Computed values

| crystal | space group | case | method | remark | result |
|---|---|---|---|---|---|
| m-HfO$_2$ | - | technetium substitutional on hafnium, in its lowest form at each charge | DFT-HSE06 | the supercell may bias an open shell's anisotropy; not checked against measurements | rate of change of formation energy with (001) in-plane biaxial tensile strain at charge 0 84 meV/%; slope of defect formation energy vs. axial tensile strain, uniaxial stress in the [100] direction, q = 0 3 meV/% |
| gas-phase reaction TiCl4 + C6H5OH → Ti(OC6H5)Cl3 + HCl | - | second reactant: a molecular model of a phenolic hydroxyl; surface modeled: an oxidised carbon mask, or a resist | transition-state theory with Eckart tunneling on r²SCAN-D4//ωB97X-D3(BJ) | not checked against measurements | log10 of the high-pressure-limit rate constant (cm³ molecule⁻¹ s⁻¹) at 100 °C -17.9; log10 of the high-pressure-limit rate constant (cm³ molecule⁻¹ s⁻¹) at 200 °C -17.2; log10 of the high-pressure-limit rate constant (cm³ molecule⁻¹ s⁻¹) at 300 °C -16.8; log10 of the high-pressure-limit rate constant (cm³ molecule⁻¹ s⁻¹) at 400 °C -16.5 |
| surface step SiH$_3$OC(CH$_3$)(CHC(CH$_3$)(O))* → SiH$_2$OC(CH$_3$)(CHC(CH$_3$)(O))* + H* on the Rh(211) surface | - | - | RPBE//rev-vdW-DF2 | a lower, chelated state may have been missed; it probably has a faster way to split; the saddle is mainly another motion than the bond's breaking | barrier height from the adsorbed reactant to the transition state 0.19 eV |
| SiMe2(NMe2)2 adsorbed on bare Co(0001) | - | coverage 1.19 per nm², intact | r²SCAN+rVV10 | - | total Bader charge summed over the adsorbate atoms, net of nuclear charge -0.02 e; adsorbate-induced work-function shift, Δφ -2.13 eV; absolute Hirshfeld spin moment of the adsorbate 0.13 Bohr magnetons |
| clean Ru(0001) | - | NH3 adsorbed on a full inhibitor layer of butanethiol (bound by BuSH → C4H9S* + ½ H2; 5.7 per nm²), 1.57 nm² cell, gas at 10 Pa | transition-state theory on optB88-vdW//r²SCAN+rVV10 | r2SCAN+rVV10 missed its lab check on layers' densities and losses; includes a rearrangement of the surface | log10 of the equilibrium fractional coverage by the intact molecule at 250 °C, ignoring reactions -13.1 |
| gas-phase dissociation AlMe3(OH2)⁺ → AlMe3 + H2O⁺ | - | - | ωB97M-V//ωB97X-D3(BJ) | not checked against measurements | dissociation energy (T = 0 K) 5.08 eV |
| SrAg$_2$Ge$_2$ | I4/mmm | averaged over orientations, single crystal with fully diffuse surfaces | PBEsol + a Boltzmann size-effect model | not checked against measurements; its bulk resistivity comes from a calculation that missed its lab check | electrical resistivity at T = 295 K for a square cross-section interconnect line with 5 nm width 43.4 uOhm cm; electrical resistivity at T = 295 K for a square cross-section interconnect line with 10 nm width 27.9 uOhm cm; electrical resistivity at T = 295 K for a square cross-section interconnect line with 20 nm width 20.0 uOhm cm; electrical resistivity at T = 295 K for a square cross-section interconnect line with 50 nm width 15.3 uOhm cm |
| the gas-phase reaction In(OEt)3 → In(OH)(OEt)2 + C2H4 | - | - | ωB97M-V//PBE0-D3(BJ) | not checked against measurements | ΔH^‡(298 K), single step 253.9 kJ mol⁻¹; one-step activation free energy at 298 K and 1 bar 251 kJ mol⁻¹; one-step activation free energy at 500 K and 1 bar 249 kJ mol⁻¹; one-step activation free energy at 700 K and 1 bar 247 kJ mol⁻¹ |
| bare Pt(111) | - | reaction MoO2Cl2 → MoO2Cl* + Cl* at a full inhibitor layer of butanethiol (bound by BuSH → C4H9S* + ½ H2; 5.4 per nm²), 1.67 nm² cell, gas at 10 Pa | transition-state theory on optB88-vdW//r²SCAN+rVV10 | not checked against measurements; from a constrained structure, not a true saddle; the product can fall back, so it assumes a further step that takes 1 s; the top may be a constrained point on the way into the layer; with estimated vibrations | log10 of the site-normalised net rate (s⁻¹) at 250 °C, parallel reactions not considered -21.9; log10 of the site-normalised net rate (s⁻¹) at 400 °C, parallel reactions not considered -19.9; log10 of the site-normalised net rate (s⁻¹) at 550 °C, parallel reactions not considered -18.6 |
| NiSi$_2$ | - | open [11-2] step on the (111) surface, fluorite structure, unreconstructed, terrace ending in a whole Si-Ni-Si layer, one layer high, from the vicinal (132) surface with terraces 7.6 Å wide, second lowest-energy edge termination in PBEsol at midway chemical potentials, whose least coordinated atom is Si with 5 neighbours, with 1 more Si atom per period than the crystal and its terraces would have | r²SCAN+rVV10 on rescaled PBEsol geometries | such dipoles came out smaller than the few measured ones | step dipole moment per repeat unit (positive when it reduces the work function) -0.268 D |
| CHC(C)O* → CC(C)O* + H* on Mo(321) | - | - | r²SCAN+rVV10//rev-vdW-DF2 | not checked against measurements | reaction energy with each species adsorbed separately -0.07 eV |
| TaN | P-6m2 | WC-type structure, in biaxial tension in (10-10), equal strains in the plane, free along its normal | DFT-PBEsol | not checked against measurements | biaxial σ$_{ideal}$ (true stress, first peak) 59.1 GPa; biaxial engineering strain at peak stress 16 % |
| C2H4 adsorbed on amorphous Si3N4 with 4.3 NH2 and 4.3 NH per nm² | - | coverage 0.86 per nm², intact | RPBE-D3//r²SCAN+rVV10 | not checked against measurements; one small patch, and a learned potential made the glass; the surface is metastable, as it has a lower form; at best metastable, as a reacted form is lower in r2SCAN+rVV10 | ΔE$_{ads}$ (negative means binding) -0.37 eV |
| gaseous [CuH]2 | - | - | ωB97M-V//PBE0-D3(BJ) | - | ground-state spin multiplicity 1 |
| bare TiN(100) | - | full inhibitor layer of trimethoxy(phenyl)silane (bound by SiPh(OMe)3 → SiC8H11O2* + CH3O*), 1.78 nm² cell, 1.1 molecules per nm² | r²SCAN+rVV10 | the full layer's count is a toss-up | work function Φ 2.24 eV |
| W | Im-3m | freestanding 1.65-nm-diameter nanowire oriented along the [111] direction, 37 atoms per repeat, 300 K, current along the wire | DFT-r2SCAN | not checked against measurements | ballistic conductance 27.7 G₀; ballistic conductance per unit cross-sectional area 0.999 ×10¹⁵ S/m²; bulk-normalized ballistic conductance per area 1.20; conductivity ratio σ/σ$_{bulk}$ assuming equal, constant relaxation times 0.806 |
| hexagonal GaN | - | fluorine substitutional on nitrogen, charge +1, spin 1/2, about Cs symmetry, nucleus: N with 4 Ga at 1.90 to 1.98 Å, 3.29 Å from the atom with the most spin | DFT-HSE06 | this charge is never the stable one | principal component of A(¹⁴N) with the smallest absolute value 4.64 MHz; ¹⁴N HFC principal value A$_{ii}$ (second largest in magnitude) 4.68 MHz; ¹⁴N HFC tensor principal value of greatest magnitude 6.53 MHz; core contribution to A$_{iso}$(¹⁴N) -0.44 MHz |
| SrTiO$_3$-based perovskite alloy with 1 La on the Sr sublattice and 1 Al on the Ti sublattice per 4 formula units | - | lowest arrangement found, (001) film clamped to the lattice of SrMoO3, space group P1 | r²SCAN+rVV10 | not checked against measurements; for one orientation of the dopants | ECN of La 10.6; maximum atomic displacement of La relative to its ideal position 0.13 Å; average Ti bond length 1.954 Å; minimum Ti bond distance d$_{min}$ 1.887 Å; ECN of Ti 5.8; maximum atomic displacement of Ti relative to its ideal position 0.11 Å |
| oxidation of the Si–H bond in the silicon cluster model SiH(SiH$_3$)$_2$–H by HO$_2$⁻ in aqueous solution | - | 3 further explicit waters, etchant at 1 mol/L, multistep oxidation | ωB97M-V/SMD//B3LYP-D4 | this method missed its lab check; probably too high, as this functional overestimates saddles with a long O-O bond | electronic energy of the second transition state relative to the separated reactants (H-O forms, Si-H breaks, O-O breaks and H transfer) 35.2 kJ/mol |
| bond-breaking step that turns adsorbed CH$_3$C(CH)O into adsorbed CH$_3$CCH plus oxygen adatom on Al/Rh-terminated RhAl(110) | - | - | harmonic transition-state theory on r²SCAN+rVV10//rev-vdW-DF2 | the same calculation in rev-vdW-DF2 missed its lab check on barriers | base-10 logarithm of the forward reaction rate constant in s⁻¹ at 200 °C 3.9; base-10 logarithm of the forward reaction rate constant in s⁻¹ at 300 °C 5.5; base-10 logarithm of the forward reaction rate constant in s⁻¹ at 400 °C 6.6; log10 of the reverse rate coefficient in s⁻¹ per surface site at 300 °C, for unit coverages of the reacting species -0.6 |
| wurtzite GaN alloyed with La at 33.3% of the cation sites | - | (0001) film at -3% biaxial strain, one quasi-random Ga32La16N48 cell | r²SCAN+rVV10 | not checked against measurements | stiffened longitudinal acoustic velocity along c 5.46 km/s |
| isolated neutral Cl–Co atom pair | - | lowest electronic state found, relative to the separate atoms | scalar-relativistic ωB97M-V | not checked against measurements | interaction energy at a separation of 0.5 Å 881.4 eV; interaction energy at a separation of 0.6 Å 505.0 eV; interaction energy at a separation of 0.7 Å 278.5 eV; interaction energy at a separation of 0.8 Å 156.6 eV; interaction energy at a separation of 0.9 Å 92.93 eV; interaction energy at a separation of 1 Å 58.40 eV |
| a-In–Ga–Zn–O with cation ratio In:Ga:Zn = 2:1:1 | - | O atom (neighbours Zn at 1.92 Å (which has 4 O), In at 2.12 Å (5 O), In at 2.14 Å (6 O), In at 2.56 Å (6 O)), defect-free, quenched sample 2 | LAK ΔSCF on r²SCAN geometries | not checked against measurements; a learned potential made the glass | O 1s core-level binding energy shift relative to the O average in the defect-free film -0.20 eV |
| wurtzite ZnO alloyed with Cd at 16.7% of the cation sites | - | stress-free, one quasi-random Zn40Cd8O48 cell, uniform polarization reversal through the layered hexagonal structure | DFT-PBEsol | the same calculation in r2SCAN+rVV10 missed its lab check; real films switch at far lower fields | intrinsic switching field from the maximum slope of the energy path, forward 17.8 MV/cm; intrinsic E$_c$ from the steepest slope of the path (backward) 18.1 MV/cm |
| dissociation of SiH$_3$OC(CH$_3$)(CHC(CH$_3$)(O))* into acac* and SiH$_3$* on Si-terminated IrSi(011) (b < a < c setting) | - | acac: acetylacetonate | harmonic transition-state theory on optB88-vdW//rev-vdW-DF2 | the same calculation in rev-vdW-DF2 missed its lab check on barriers; a lower, chelated state may have been missed; the path may rise further; it probably has a faster way to split; only an estimate, as no saddle converged; further bonds break past the saddle | base-10 logarithm of the forward reaction rate constant in s⁻¹ at 200 °C 3.1; base-10 logarithm of the forward reaction rate constant in s⁻¹ at 300 °C 4.9; base-10 logarithm of the forward reaction rate constant in s⁻¹ at 400 °C 6.2 |
| slab model of the orthorhombic Pca21 Hf$_{0.5}$Zr$_{0.5}$O$_2$ (111) surface (free-standing, 5 cation layers) | - | polar axis c, Hf and Zr in alternate planes, with 1 × (Cl⁻ added on the positive face and H⁺ added on the negative face) per 45 Å² cell | r²SCAN on r²SCAN+rVV10 geometries | not checked against measurements; sensitive to the arrangement of H | vacuum level offset ΔE$_{vac}$ (positive polar face minus negative polar face) 1.44 eV |
| *WO$_2$ → *WO + *O on t-WSi$_2$(112) (tetragonal phase, Si-terminated) | - | - | rev-vdW-DF2 | - | TS W···O distance (bond cleavage) 2.54 Å; magnitude of the imaginary vibrational wavenumber at the saddle point, slab kept rigid 189 cm^-1; q$_{Bader}$(ads) at the TS -1.25 e; ΔE$_{ZPE}$‡ for the forward reaction -0.04 eV |
| isolated neutral Be–Ta atom pair | - | lowest electronic state found, relative to the separate atoms | scalar-relativistic r²SCAN | not checked against measurements; lacks spin-orbit coupling, which matters here | interaction energy at a separation of 1.3 Å 9.559 eV; interaction energy at a separation of 1.4 Å 6.369 eV; interaction energy at a separation of 1.5 Å 4.114 eV; interaction energy at a separation of 1.6 Å 2.597 eV; interaction energy at a separation of 1.8 Å 0.497 eV; interaction energy at a separation of 2 Å -0.927 eV |
| the gas-phase dissociation ZrHCl3⁻ → ZrHCl2⁻ + Cl | - | - | ωB97M-V//ωB97X-D3(BJ) | not checked against measurements; a ground state's spin is unsure | dissociation energy (T = 0 K) 5.30 eV |
| I adlayer on the Cu(111) surface | - | 0.9 nm² cell | r²SCAN+rVV10//rev-vdW-DF2 | - | mean energy of formation per adsorbate from I2(g) at 7.8 per nm² -1.67 eV |
| HfF$_3$ + NH$_3$ dissociation channel of the isolated HfF$_3$(NH$_3$) molecule | - | - | ωB97M-V//ωB97X-D3(BJ) | not checked against measurements | dissociation energy at 0 K 0.90 eV |
| AlN(10-10), with one OH on each top Al and one H on each top N, after adsorbing 1.1 HCl per nm² | - | 0.93 nm² cell | rev-vdW-DF2//r²SCAN+rVV10 | the starting surface has a lower form | vacuum level offset between the modified and unmodified surfaces (modified minus unmodified), referenced to the bulk-like region of the slab 0.36 eV |